DFT results

Sr2AuAl7 (P4mm), Ga substituting for Al (site 1 of 5), 1 in 28 by LDA -> N(E) within ~0.4 eV of E_F 0.306 states/eV per atom
Hf₂Zr₂MoC₅ (R3m, No. 160), neutral Mo_Zr (site 2 of 2), 30-atom cell by PBEsol+DMFT -> max. long-lived d moment (PM state) 0.189 μ_B, largest instantaneous d-shell magnetic moment 1.751 μ_B
BaSr₈As₆ (R3̄, No. 148), Sb_As, 16.7% Sb by HSE06 -> calculated widest band gap in the vicinity of the Fermi level 1.069 eV, calculated highest occupied to lowest unoccupied eigenvalue gap 1.069 eV
Co2AuS4 (I41/amd), neutral Au vacancy, 28-atom cell by r2SCAN+rVV10 -> N(E) within ~0.4 eV of E_F 0.505 states/eV per atom
BaCrSeO₆ (C2, No. 5) by TPSSh -> calculated widest band gap in the vicinity of the Fermi level 1.696 eV, calculated highest occupied to lowest unoccupied eigenvalue gap 1.696 eV, largest local spin magnetic moment μ_spin 1.934 μ_B
MgCdHg₆S₈ (P4̄2m, No. 111), Se_S (next to 1 Cd and 3 Hg), 1 in 16 by r2SCAN -> substitutional energy 0.03 eV
lithium metagallate (LiGaO₂) (R3m, No. 160) by PBEsol (remark: doubtful) -> static relative permittivity 10.5 [experiment: LiGaO2 (Pna21): static permittivity 8.5 (for longitudinal-wave transducer element)]
ZrSn4S2Se8 (P3m1), neutral Se vacancy (site 5 of 8), 45-atom cell, from the pure elements by vdW-DF2 (remark: doubtful: it includes the strain energy of another functional's geometry) -> formation enthalpy 0.42 eV
AlNbO4 (C2/c), (110) surface, 8.6 Å film by vdW-DF3-opt2 -> surface energy σ 1.67 J/m2
Pb₇S₂Se₂Te₃ (P1̄, No. 2), neutral Pb_Se, 28-atom cell, from the pure elements by HSE06 (remark: doubtful: it includes the strain energy of another functional's geometry) -> formation enthalpy 3.02 eV
Pd5Cu2Sb (C2/m), neutral Pd vacancy (next to 8 Pd and 4 Sb), 32-atom cell, from the pure elements by r2SCAN+SOC (remark: doubtful: it includes the strain energy of another functional's geometry) -> formation enthalpy 0.55 eV
Hf₄MoPd₃ (P4/mmm, No. 123), neutral V_Hf (8-fold site), 32-atom cell by r2SCAN -> mean outward displacement of first-shell atoms from the defect site 0.123 Å, largest displacement of a host atom 0.445 Å